First-principles data

rSCAN run on Ga2AlN2As (P63mc) (remark: doubtful: it includes the strain energy of another functional's geometry) finished: enthalpy of formation = -0.3 eV per atom
r²SCAN run on AlTi4W5 (P4/mmm) finished: enthalpy of formation = 0.1 eV per atom
PET-OMAD-S (machine-learned potential) run on NbV5C3 (P31m) finished: enthalpy of formation = -0.5 eV per atom
SevenNet-l3i5 (machine-learned potential) run on Ti3WCo2Ge3 (Amm2) finished: enthalpy of formation = -0.6 eV per atom
r²SCAN run on Al2PAs (P4/mmm) finished: enthalpy of formation = -0.3 eV per atom
PBEsol run on AgSi2Bi2As (Cc) finished: enthalpy of formation = 0.3 eV per atom
LDA run on C18H12AuS12 (P-1) finished: enthalpy of formation = 0.1 eV per atom
BEEF-vdW run on Cu2HgGeSe3Te (Amm2) (remark: doubtful: it includes the strain energy of another functional's geometry) finished: enthalpy of formation = -0.2 eV per atom
r2SCAN+D3(BJ) run on HfSnS2Se2 (P2/m) finished: enthalpy of formation = -1.1 eV per atom
HSE06 run on Mn2NiSn3 (Cmmm) finished: enthalpy of formation = 0.0 eV per atom
PBEsol run on BaCa2MgSi2O8 (P-3m1) finished: enthalpy of formation = -3.1 eV per atom
AM05 run on RbIF6 (R-3m) finished: enthalpy of formation = -2.0 eV per atom